We ran transition-state theory on rev-vdW-DF2//r²SCAN+rVV10 on the reaction [C4H9S]* + MoO2Cl2 → Cl* + [C4H9S]MoO2Cl at a full inhibitor layer of butanethiol (bound by BuSH → C4H9S* + H*; 0.8 per nm²) on amorphous HfO2 with no terminating surface groups (1.19 nm² supercell, gas pressure 10 Pa) (remark: not checked against measurements; in the adsorbed product the ligand only bridges to the surface; one patch of a glass that a learned potential made; with estimated vibrations) and found that its Arrhenius activation energy for product desorption into the gas phase at 400 °C is 1.15 eV and its decadic logarithm of the rate constant for release of the gaseous product from the surface in s⁻¹ at 400 °C is 11.6.
We ran r²SCAN on interstitial O in amorphous In-Ga-Zn oxide (In:Ga:Zn = 1:3:6) (at a site where it rests at charge 0 as a peroxide ion, with O bonded to Ga at 1.93 Å, Ga at 1.95 Å, and O bonded to Zn at 1.97 Å, Zn at 2.05 Å) (remark: a learned potential made the glass; not checked against measurements, and a related check on crystals missed; the RPA puts such levels lower in energy; one site in one model) and found that its (0/2−) thermodynamic transition level below the conduction band edge is 1.00 eV.
We ran HSE06 on r²SCAN geometries on 90° Shockley partial dislocation with an B interstitial in Si (Fd-3m) (Burgers vector 1/6⟨112⟩, line along ⟨110⟩, glide plane (111), core structure: glide set, with the single-period reconstruction, one defect per 15.4 Å of line) (remark: not checked against measurements) and found that its most stable charge state at the dislocation core with the Fermi level at mid-gap is 0.00 e, its equilibrium charge state q in the bulk for E_F = E_VBM + E_g/2 is 1 e, its (+1/0) transition level above the bulk valence band maximum for the defect at the dislocation core is 0.16 eV, its (0/-1) transition level above the bulk valence band maximum for the defect at the dislocation core is 0.65 eV and its +1/-1 charge-state transition energy in the bulk crystal, away from the dislocation, referenced to the bulk valence band edge is 0.89 eV.
When substitutional Al on one Si site 0.6 Å below the Si-terminated C54-TiSi2(111) surface (axis convention a < b < c) is calculated with rev-vdW-DF2 (remark: the clean surface is partly reconstructed), the vertical position of Al above the clean surface's outermost atoms is -0.50 Å, the off-centre displacement of the aluminum atom is 0.12 Å, the r(Al–nearest Si) is 2.50 Å, the r(Al–nearest Ti) is 2.59 Å, the Bader net atomic charge Q(Al) is 0.33 e and the max. host atom displacement is 0.18 Å.
When an O atom (bonded to 1 In, 1 Ga and 2 Zn; to 2 In, 1 Ga and 1 Zn without the defect; 3.90 Å from the defect) at an O vacancy holding two H (charge +2; as one H on metal and a hydroxyl; the missing O was bonded to 3 In; nearest metals In at 2.0 Å, In at 2.1 Å, In at 2.3 Å, Zn at 3.1 Å and In at 3.2 Å) in InGaZnO4 in the amorphous state is calculated with LAK on r²SCAN geometries (remark: such values missed their lab check; a learned potential made the glass), the ¹⁷O quadrupolar coupling constant C_Q is -3.68 MHz.
When gaseous GeMe2(CF3) (name: dimethyl(trifluoromethyl)germanium) is calculated with binary-encounter-Bethe (BEB) theory on Hartree-Fock orbitals with an ωB97M-V threshold (remark: not checked against measurements), the total EI cross section (10 eV) is 0.241 Å², the total EI cross section (12 eV) is 0.511 Å², the total EI cross section (15 eV) is 1.26 Å², the total EI cross section (20 eV) is 3.41 Å², the total EI cross section (30 eV) is 7.48 Å² and the total EI cross section (50 eV) is 11.4 Å².
When an O vacancy near the interface of Al2O3 on 4H-SiC(0001) (2.9 Å into the amorphous Al2O3 from interface 1, the Si face, (0001), of 4H-SiC against Al2O3, at a site bonded to 3 Al) is calculated with r²SCAN (remark: one site in one model; includes a wider rearrangement of the stack; not converged with the cell's size; a lower structure may be missing; the same calculation in HSE06 missed its lab check), the position of the +2/0 charge transition level relative to the valence-band maximum of 4H-SiC is 1.31 eV.
When a pair of neutral Ar and Br atoms in vacuum (lowest-lying state found, measured from the free-atom dissociation limit) is calculated with scalar-relativistic MP2 (remark: not checked against measurements), the E_int at R = 2.6 Å is 0.342 eV, the E_int at R = 2.8 Å is 0.133 eV and the E_int at R = 3 Å is 0.036 eV.
When the etch step *Cu + *Cl → CuCl(g) (the Cu is an adatom, and takes Cl from the terrace) on Cu(100) with 1.0×10¹⁴ Cl/cm² on its terrace (periodic surface cell, 1.01 nm² in area) is calculated with transition-state theory on RPBE//r²SCAN+rVV10 (remark: not checked against measurements; a higher saddle may lie on the way; the products lie above the transition state), the log10 k for crossing the barrier at 25 °C (k in s⁻¹) is 9.6, the log10 k for crossing the barrier at 250 °C (k in s⁻¹) is 11.0 and the log10 k for crossing the barrier at 600 °C (k in s⁻¹) is 11.7.
We ran GGA-PBEsol on Cu diffusion along the (21-31) twin boundary in hcp Ru (remark: the same calculation in r2SCAN missed its lab check) and found that its substitutional Cu energy relative to the most stable Cu site there is 0.00 eV, its excess energy of the Cu_Ru–V_Ru defect complex over the most favorable Cu state there is 1.53 eV and its relative stability of the Cu interstitial/interstitialcy (energy above the lowest-energy Cu state there) is 1.16 eV.
We ran rev-vdW-DF2//r²SCAN+rVV10 on the reaction [C8H17S]* + MoO2Cl2 → Cl* + [C8H17S]MoO2Cl at a full inhibitor layer of 1-octanethiol (bound by OctSH + OH* → C8H17S* + H2O; 4.5 per nm²), less one molecule per cell, on amorphous Al2O3 surface bearing 7.2 OH groups per nm² (1.11 nm² of surface per supercell) (remark: not checked against measurements; one patch of a glass that a learned potential made; the slab has a lower form) and found that its reaction energy from the separated reactants to the adsorbed products is -0.67 eV and its reaction energy between isolated reactants and isolated products is 0.48 eV.
We ran r²SCAN+rVV10 on tetragonal P42/nmc HfO2 with Ta substituting 6.25% of the cation sites and N substituting 3.12% of the anion sites (zero stress, one Hf30Ta2O62N2 special quasirandom structure (SQS)) (remark: the tetragonal cell is distorted, and is tetragonal only on average) and found that its average volume per cation is 33.30 Å³.
When the gas-phase reaction Zr(OMe)4 + HF → ZrF(OMe)3 + MeOH is calculated with transition-state theory on ωB97M-V//PBE0-D3(BJ) (remark: not checked against measurements; the reactants first form a complex; the barrier from the reactants' complex may be much higher; at the collision or kT/h limit), the common logarithm of the pseudo-unimolecular rate constant in s⁻¹ at 300 °C with the co-reactant at 100 Pa is 6.9.
When L10 NiZn is calculated with rev-vdW-DF2, the ΔE(Pm-3m − this structure) is 0.016 eV atom⁻¹.
We ran GGA-PBEsol on the band of the rock of CH3 bonded to Ga (3 modes per cell) at the reacting site after the step O-H* + GaMe3 → O-GaMe2* + CH4 on SiO2(101) (α-cristobalite, 4.9 single silanols/nm²) (computational cell 1.6 nm² in area) (remark: not checked against measurements; the product may have lower forms; rough, from few k-points) and found that its absolute IR intensity A per cell (E ∥ surface, both directions summed) is 240 km/mol.
When Si randomly substituted for Zr in ZrSi2 (Cmcm) (defect-to-lattice-site ratio 2.9:100, corresponding to 9% of the zirconium positions) is calculated with r²SCAN on PBEsol geometries (remark: many defects may have changed form on relaxing), the Fermi-level DOS per atom is 0.17 states/(eV atom).